Simulation summary

- (Al, Ta) co-doped rutile TiO₂ with 1 Al and 1 Ta on Ti sites in 8 formula units, lowest-energy configuration found, (101) film epitaxially strained to IrO₂, space group P1, ideal rutile axes, single domain at 0 K and constant strain: DFT (PBEsol) (remark: the same calculation in r2SCAN+rVV10 missed its lab check; for one orientation of the dopants; undoped rutile TiO2 comes out much too soft) smallest principal static dielectric constant εs,min 85.4, median eigenvalue of the static permittivity tensor εs 96.6, static dielectric constant κ along the highest-permittivity principal axis 164
- one Al adatom at the triangular-microfaceted B step of the Co(0001) surface: transition-state theory on r2SCAN+rVV10 with RPBE's prefactor (remark: this method missed its lab check on barriers) hop-over (roll-over) step-descent rate per path at 25 °C 270 s⁻¹, hop-over (roll-over) step-descent rate per path at 100 °C 28000 s⁻¹, hop-over (roll-over) step-descent rate per path at 250 °C 5.4e+06 s⁻¹, hop-over (roll-over) step-descent rate per path at 400 °C 1e+08 s⁻¹
- layered hexagonal GaN alloyed with Sc (37.5% of the cation sublattice), flat layers imposed, fully relaxed Ga₃₀Sc₁₈N₄₈ supercell, one special quasi-random structure: DFT (PBEsol) (remark: not checked against measurements) E − Ewz 148.9 meV per formula unit
- GaAs in F-43m, intrinsic stacking fault on (111): PBEsol on r2SCAN geometries fault energy per unit area 48.9 mJ/m²
- the gas-phase dissociative ionization e⁻ + SnOF2 → SnOF⁺ + F + 2 e⁻: PBE0-D3(BJ)//ωB97X-D3(BJ) (remark: not checked against measurements; a ground state's spin is unsure) thermochemical threshold at 0 K 13.67 eV
- gas-phase reaction MoOCl4 + Si(OH)2(OSiH3)2 → Mo(OSi(OH)(OSiH3)2)(OH)Cl4, second reactant: a molecular model of a geminal silanol; surface modeled: silica: ωB97X-D3(BJ) distance in the product between the formerly bonded H and O atoms 3.61 Å, MBO of the broken H–O bond in the product 0.00, distance between the newly bonded Mo and O atoms in the product 1.78 Å, Mayer bond order of the product's new molybdenum–oxygen bond 1.18, distance between the newly bonded H and O atoms in the product 0.97 Å, Mayer bond order of the product's new hydrogen–oxygen bond 0.91
- α-cristobalite SiO2(101) with 4.9 F per nm², etch step (*O)3SiF + CF4(g) → (*O)2SiF2 + *OCF3 (CF4 breaking the Si-O back bond), 1.63 nm² cell: transition-state theory on rev-vdW-DF2//r2SCAN+rVV10 (remark: r2SCAN+rVV10 missed its lab check on barriers) log10(r/s⁻¹) for barrier crossing per vacant site from the gas at 1 Torr and 25 °C -49.9, log10(r/s⁻¹) for barrier crossing per vacant site from the gas at 1 Torr and 250 °C -27.5, log10(r/s⁻¹) for barrier crossing per vacant site from the gas at 1 Torr and 600 °C -15.3, base-10 logarithm of the first-order rate constant in s⁻¹ for reaction of the adsorbed reactant at 25 °C -42.3, base-10 logarithm of the first-order rate constant in s⁻¹ for reaction of the adsorbed reactant at 250 °C -19.1
- the gas-phase ligand exchange NbI5 + BH3 → NbHI4 + BH2I: ωB97M-V//ωB97X-D3(BJ) (remark: not checked against measurements) ΔrH(298 K) -3.8 kJ mol⁻¹, ΔG_rxn (100 °C, 1 bar) -13.6 kJ mol⁻¹, ΔG_rxn (200 °C, 1 bar) -16.6 kJ mol⁻¹, ΔG_rxn (300 °C, 1 bar) -19.6 kJ mol⁻¹, ΔG_rxn (400 °C, 1 bar) -22.7 kJ mol⁻¹
- the reaction MoCl4* → MoCl3* + Cl* on Mo(110) precovered with 5.3 Cl per nm², 1.12 nm² cell: harmonic transition-state theory on RPBE//rev-vdW-DF2 (remark: the layer rearranges into a higher form than its reference, and a lower one may exist; it may split as it lands; may be too fast, as any rise to the separated fragments isn't counted; further bonds break past the saddle) decadic logarithm of the forward rate coefficient in s⁻¹ at 200 °C 6.0, decadic logarithm of the forward rate coefficient in s⁻¹ at 300 °C 7.2, decadic logarithm of the forward rate coefficient in s⁻¹ at 400 °C 8.0
- tetragonal AgLi in I4₁/amd, r2SCAN-optimized geometry: r2SCAN + Boltzmann transport with a constant mean free path (remark: this method missed its lab check; the lattice has imaginary phonons at 295 K in one or more functionals; the mean Hall coefficient's sign depends on the scattering that is assumed) ordinary RH at 295 K (H ∥ a, low-field limit, negative if electron-like) -1.23 ×10⁻¹⁰ m³/C, low-field ordinary Hall coefficient RH at 295 K for B ∥ c -1.23 ×10⁻¹⁰ m³/C, ordinary Hall coefficient R0 in the weak-field limit at 295 K, averaged over directions (negative for electron-like carriers) -1.23 ×10⁻¹⁰ m³/C
- pair of neutral Na and Sr atoms in vacuum, pair energy minus the sum of the isolated-atom energies, lowest state found: scalar-relativistic LDA (remark: not checked against measurements) pair interaction energy at an interatomic distance of 3 Å -0.021 eV, pair interaction energy at an interatomic distance of 3.25 Å -0.235 eV, pair interaction energy at an interatomic distance of 3.5 Å -0.331 eV
- single N₂ molecule on freestanding graphene with a pore formed by removing two fused rings (ten carbons) and capping each of the 8 edge atoms with one H: rev-vdW-DF2 on r2SCAN+rVV10 geometries (remark: r2SCAN+rVV10 missed its lab check on the few such cases measured) Ead at the equilibrium physisorption distance (negative means bound) -0.112 eV